Calculated properties

Task: estimate the ωB97M-V//ωB97X-D3(BJ) result for the SnI3⁻ + F dissociation channel of electron attachment to an isolated SnFI3 molecule (remark: not checked against measurements).
Answer: thermochemical threshold at 0 K 0.56 eV

Task: estimate the HSE06 (relaxed in HSE06) result for N_O in a-InGaZnO4 (cooling rate 270 K/ps) (oxygen site, nearest neighbors in the defect-free cell: Ga 1.88 Å, In 2.08 Å, Zn 2.28 Å, In 2.36 Å) (remark: a learned potential made the glass; not checked against measurements, and a related check on crystals missed; one site in one model).
Answer: E_CBM - E(0/−) 1.17 eV and E(0/−) - E_VBM 1.49 eV